Simulation summary

Li on Zr's site in ZrO2 (P42/nmc) (in the growth that favours it most, with chemical potentials relative to the elements of -2.75 eV for Li and -8.96 eV for Zr) was studied in r2SCAN with HSE06 band edges (remark: not checked against measurements), where its formation energy with Fermi level at valence band top (charge +2) equals 1.95 eV, its formation energy with Fermi level at valence band top (charge +1) equals 3.52 eV, its formation energy with Fermi level at valence band top (charge 0) equals 4.67 eV, its formation energy with Fermi level at valence band top (charge -1) equals 5.74 eV, its formation energy with Fermi level at valence band top (charge -2) equals 7.95 eV and its formation energy with Fermi level at valence band top (charge -3) equals 9.12 eV.